rock-salt hafnium monocarbide (Fm-3m) | r2SCAN | electronic DOS in a window of about ±0.4 eV centered on the Fermi energy 0.114 states/eV per atom
Mn2OS (R-3m), neutral O vacancy, 28-atom cell | LDA (remark: not the ground state) | electronic DOS in a window of about ±0.4 eV centered on the Fermi energy 0.590 states/eV per atom | spin polarisation in the vicinity of the Fermi level -2.29 % | total spin magnetic moment of the cell 56.94 μB | max. atomic spin moment m_s 4.197 μB
TaN (P63/mmc), W substituting for Ta (site 1 of 2), 1 in 16 | PBEsol | electronic DOS in a window of about ±0.4 eV centered on the Fermi energy 0.254 states/eV per atom
TiRu₂ (I4₁/amd) | PBE | electronic DOS in a window of about ±0.4 eV centered on the Fermi energy 1.076 states/eV per atom
RuIrSi₄ (P4/mmm), substitutional Au on the Ru site, 1/4 substitution | PBE | electronic DOS in a window of about ±0.4 eV centered on the Fermi energy 0.430 states/eV per atom
NaCd₂Ga (F-43m) | PBE (remark: doubtful) | electronic DOS in a window of about ±0.4 eV centered on the Fermi energy 0.337 states/eV per atom
Ti2CN (R-3m) | revPBE | electronic DOS in a window of about ±0.4 eV centered on the Fermi energy 0.317 states/eV per atom
In₂CO (R3m), substitutional N on the O site, 1/7 substitution | PBE+D4 | electronic DOS in a window of about ±0.4 eV centered on the Fermi energy 0.181 states/eV per atom
NbMoRu₆ (P4/mmm), +2% biaxial strain in the (001) plane | LAK | electronic DOS in a window of about ±0.4 eV centered on the Fermi energy 1.009 states/eV per atom
pyrite copper disulfide, substitutional Se on the S site, 1/16 substitution | LDA | electronic DOS in a window of about ±0.4 eV centered on the Fermi energy 0.482 states/eV per atom
LaCo2C2 (I4/mmm) | PBE | electronic DOS in a window of about ±0.4 eV centered on the Fermi energy 0.491 states/eV per atom
BaCaGa8 (Cmmm) | PBE | electronic DOS in a window of about ±0.4 eV centered on the Fermi energy 0.284 states/eV per atom
Na₂MnCoAs₂ (P-4m2), neutral interstitial N, 24-atom simulation cell | PBE (remark: doubtful) | electronic DOS in a window of about ±0.4 eV centered on the Fermi energy 0.503 states/eV per atom | spin polarisation in the vicinity of the Fermi level 16.33 % | total spin magnetic moment of the cell 5.942 μB | max. atomic spin moment m_s 2.789 μB
RuRhGa₂ (Fm-3m), neutral antisite Ga on the Ru sublattice, 32-atom simulation cell | PBEsol | electronic DOS in a window of about ±0.4 eV centered on the Fermi energy 0.270 states/eV per atom
ordered TiGe₀.₇₅Si₁.₂₅ (C2), neutral antisite Ti on the Ge sublattice (site 3 of 3), 36-atom simulation cell | LDA | electronic DOS in a window of about ±0.4 eV centered on the Fermi energy 0.446 states/eV per atom
Si₄C₃Ge (P-4m2) | PBEsol | electronic DOS in a window of about ±0.4 eV centered on the Fermi energy 0.172 states/eV per atom